Simulation summary

alpha-Al2O3 [R-3c], Na on Al's site, charge +1, spin 3/2, about C3 symmetry, nucleus: Al with 6 O at 1.85 to 1.97 Å, 2.92 Å from the atom with the most spin, mean of 3 alike by r²SCAN on HSE06 geometries (remark: the ground state is unsure) → aluminum-27 nuclear quadrupole coupling eQV_zz/h 1.14 MHz, spin density integrated over the atom's Voronoi cell -0.003 electrons